Computed values

formula, theory, remark, shortest distance to an Pt atom at the most stable adsorption site [Å], "adatom height at the lowest-energy site, relative to the outermost atom of the clean surface [Å]", net atomic charge from Bader analysis at the most stable site [e], magnitude of the adatom's Hirshfeld magnetic moment (spin only) at the lowest-energy site [μ_B]
a single W adatom on Pt(111) under 3% of biaxial tension, DFT (PBEsol), "the adatom is metastable, as it's lower once it enters or rearranges the surface", 2.32, 1.41, 1.06, 0.00